Computed values

Calculations on Hf₉Sc₃AsTe₂₃ in P31m, trigonal with r²SCAN yield a density ρ of 6.97 g/cc, an energy relative to competing phases of 41 meV/atom, a cohesive energy per atom of 4.46 eV/atom and a DOS at EF of 0.27 per eV per atom.